Simulation summary

* BaLu2ZnO5 (barium lutetium zinc oxide) (Pnma), gap: HSE06, wavelength: 589, thickness: 500: r²SCAN with independent particles and HSE06's gap absorption coefficient at 589 nm 0.00 per μm
* Li4Ga3H12(BH4) (Pm): DFT (r2SCAN) energy of formation -0.19 eV/atom
* CaCuGe2O6 (C2/c): DFT (r2SCAN) energy of formation -1.93 eV/atom
* BeWO4 (beryllium tungsten oxide) (P3_121): DFT (r2SCAN) energy of formation -2.49 eV/atom
* LuCrF6 (lutetium chromium fluoride) (Fm-3m): r²SCAN+U spin polarisation of a current along its best direction 0.0 %, largest altermagnetic splitting 0.00 eV, mean altermagnetic splitting 0.000 eV
* intermetallic SrTl2 (P6_3/mmc): DFT-PBE density 8.32 g/cm³, cohesive energy 2.22 eV/atom, states at Fermi level 0.30 per eV per atom
* Ba3Gd2O5Br2 (I4/mmm): r²SCAN+rVV10 density 6.24 g/cm³, energy above competing phases 21 meV/atom, cohesive energy 5.90 eV/atom
* Mn3O4 (manganese oxide) (Pbam): r²SCAN+U density 5.29 g/cm³; vs lab value: Mn3O4 (hausmannite, I41/amd): density = 4.8 g/cm³ (artificial oxide, specific gravity)
* Zr4Fe6Ge7 (zirconium iron germanide) (Im-3m): DFT-PBEsol (remark: the magnetic order is undecided) net moment 0.10 μB/atom
* NiAuIn2 (P-3m1): DFT (r2SCAN) net moment 0.00 μB/atom
* AgPdCrF6 (silver palladium chromium fluoride) (R3): r²SCAN+U+rVV10 largest atomic moment 2.39 μB, magnetisation 0.00 T, lead of parallel spins over the best other order -2 meV per magnetic atom
* Ba2TaO3(BO3) (P2_1/m): DFT (r2SCAN) bulk modulus 86 GPa
* Cs2AuRhI6 (cesium gold rhodium iodide) (Fm-3m): r²SCAN+rVV10 volume 36.3 Å³/atom
* NiPdPt2O6 (nickel palladium platinum oxide) (Cmmm): DFT (r2SCAN) density 9.77 g/cm³, energy above competing phases -8 meV/atom, cohesive energy 4.46 eV/atom
* NiPdF4 (nickel palladium fluoride) (P-42_1m): DFT (r2SCAN) energy of formation -1.82 eV/atom
* YbCrO3 (ytterbium chromium oxide) (Pnma): r²SCAN+U net moment 0.00 μB/atom
* orthorhombic Ca2Ge: hybrid DFT (HSE06) calculated band gap 0.75 eV
* LiFe2F6 (lithium iron fluoride) (C2), element: Li: r²SCAN+U energy above rivals once emptied of Li 18 meV per atom
* LiMnSe2 (P3m1): DFT (r2SCAN) volume 24.0 Å³/atom
* intermetallic GdMg4Pd4Ag (P4/m): DFT (r2SCAN) largest atomic moment 7.07 μB, magnetisation 0.00 T, size of the spin polarisation at Fermi level 0.0 %, lead of parallel spins over the best other order -2 meV per magnetic atom
* intermetallic Hf5Ir3 (P6_3/mcm): DFT (r2SCAN) energy of formation -0.85 eV/atom
* rock-salt LuSe: DFT-PBE calculated band gap 0.00 eV
* Y3PS3 (Pm-3m): DFT (r2SCAN) density 3.83 g/cm³, energy above competing phases 106 meV/atom, cohesive energy 5.67 eV/atom
* MgMn4Ni5 (Cmmm): r²SCAN+rVV10 net moment 0.06 μB/atom